crystal; symmetry; system; functional; remark; result
Pt2Ta2Se5Te3; #156; neutral Se-on-Te antisite defect (site 2 of 3), 36-atom cell; r2SCAN+D3(BJ); -; N(E) within ~0.4 eV of EF 0.389 states/eV per atom
MoTi7CN3; #8; -; DFT-PBEsol; -; N(E) within ~0.4 eV of EF 0.485 states/eV per atom
W2TiMoTe8; P-6m2; neutral Mo-on-Te antisite (site 2 of 4), 36-atom cell; r2SCAN+rVV10; -; N(E) within ~0.4 eV of EF 0.288 states/eV per atom
FePtNi3; Cm; -; WC; -; "N(E) within ~0.4 eV of EF 1.218 states/eV per atom; spin polarization near the Fermi level -59.44 %; largest local spin magnetic moment μ_spin 2.728 μ_B"
Pd4NiCuSn2; Pmmm; Zn substituting for Ni, 1 in 4; DFT-HSE06; -; N(E) within ~0.4 eV of EF 0.344 states/eV per atom
Zr2Hf3C5; #139; -; r2SCAN+rVV10; -; N(E) within ~0.4 eV of EF 0.131 states/eV per atom
Ni3PdSr2Ge4; #21; Ge-site Al (site 1 of 3), 1 in 12; DFT-HSE06; -; N(E) within ~0.4 eV of EF 0.429 states/eV per atom
Ir2LaB2N; #139; N-site P, 1 in 5; r2SCAN+D3(BJ)+SOC; -; N(E) within ~0.4 eV of EF 0.160 states/eV per atom
ZnRhCa; #12; neutral vacancy on the Ca sublattice, 36-atom cell; vdW-DF-cx; -; N(E) within ~0.4 eV of EF 0.553 states/eV per atom
AlCuTi; #107; -; vdW-DF-C09; -; N(E) within ~0.4 eV of EF 0.705 states/eV per atom
Ag4PdSr; #187; neutral Ag-on-Pd antisite defect, 36-atom cell; HSE03; -; N(E) within ~0.4 eV of EF 0.289 states/eV per atom
PdPt3Co4; #123; -; DFT-PBEsol; -; "N(E) within ~0.4 eV of EF 1.184 states/eV per atom; spin polarization near the Fermi level -59.31 %; Voigt–Reuss–Hill shear modulus 121.9 GPa; E_Hill 313.3 GPa; elastic stiffness coefficient c11 464.6 GPa; elastic stiffness coefficient c12 107.7 GPa"
Al4Cu3Ag2Ti; #8; Ag-site Cd (13-fold site), 1 in 6; TM; -; N(E) within ~0.4 eV of EF 0.507 states/eV per atom
Al8Mo3; #12; Mo-site Sb (11-fold site), 1 in 9; DFT-HSE06; doubtful: the cell isn't fully relaxed; N(E) within ~0.4 eV of EF 0.157 states/eV per atom
ScHfMo4; F-43m; -; r2SCAN-L; -; N(E) within ~0.4 eV of EF 0.838 states/eV per atom
SnHgCu2STe3; #8; Hg-site Cd, 1 in 4; WC; -; N(E) within ~0.4 eV of EF 0.155 states/eV per atom
YTiCu3Pd3; Pm; -; MS-PBEl; -; N(E) within ~0.4 eV of EF 0.544 states/eV per atom
Zn5Pd6Hf; #65; -; DFT-PBEsol; -; "N(E) within ~0.4 eV of EF 0.321 states/eV per atom; Voigt–Reuss–Hill shear modulus 59.51 GPa; E_Hill 159.5 GPa; VRH Poisson's ratio 0.340; isotropic aggregate VP 4.724 km/s; vt (polycrystal) 2.323 km/s"
Fe6B2Ge; Immm; C substituting for B (next to 1 B and 8 Fe), 1 in 8; DFT-HSE06; -; "N(E) within ~0.4 eV of EF 0.271 states/eV per atom; spin polarization near the Fermi level -20.67 %; total spin magnetic moment of the cell 67.97 μ_B; largest local spin magnetic moment μ_spin 3.089 μ_B"
Al12NiCo; #2; -; DFT-PBEsol; -; "N(E) within ~0.4 eV of EF 0.406 states/eV per atom; NiAl6–CoAl6 mixing energy (C2/m endmembers as reference) -1.082 meV/atom"
Al6PtY2Ge4; #166; -; DFT-PBEsol; -; N(E) within ~0.4 eV of EF 0.240 states/eV per atom
Al3Co3NbW; #99; -; MS1; doubtful: a missing or small moment may come from starting with too little spin, or none; N(E) within ~0.4 eV of EF 0.782 states/eV per atom
Sn2Ti2TaSe10; #156; neutral vacancy on the Sn sublattice (site 1 of 2), 45-atom cell; optB88-vdW; -; N(E) within ~0.4 eV of EF 0.531 states/eV per atom
AlZn4Pd3La2; #115; neutral vacancy on the Pd sublattice (5-fold site), 30-atom cell; DFT-r2SCAN; -; N(E) within ~0.4 eV of EF 0.522 states/eV per atom
MoP2 (molybdenum diphosphide); #36; Mo-site Ni, 1 in 12; HISS; -; N(E) within ~0.4 eV of EF 0.142 states/eV per atom
rock-salt zirconium carbide; #225; -; SG4; -; N(E) within ~0.4 eV of EF 0.158 states/eV per atom
Co8MoW2Nb; #156; neutral Mo-on-W antisite defect (next to 12 Co, 1 Nb and 3 W), 36-atom cell; vdW-DF2; -; N(E) within ~0.4 eV of EF 1.520 states/eV per atom
Pd6Ca8Sr; #148; -; DFT (LDA); -; N(E) within ~0.4 eV of EF 0.460 states/eV per atom
InCu3Sr2Ge4; #115; In-site Hg, 1 in 4; BEEF-vdW; -; N(E) within ~0.4 eV of EF 0.338 states/eV per atom
BiSn3Au3; #148; -; HISS; -; N(E) within ~0.4 eV of EF 0.353 states/eV per atom
In2Ti4CO; #164; -; mBEEF; -; N(E) within ~0.4 eV of EF 0.535 states/eV per atom
Al4AuCaGe2; #166; Al-site Pb (next to 1 Au and 3 Ge), 1 in 16; MS0; -; N(E) within ~0.4 eV of EF 0.176 states/eV per atom